CdSnSbAs (Cc, No. 9)
functional: r²SCAN+rVV10
width of the hyperbolic range of photon energy: 0.00 eV
chroma C*: 3
lightness L*: 67.2
redness a*: 3
yellowness b*: 0.0
share of sunlight that a flat surface absorbs: 60 %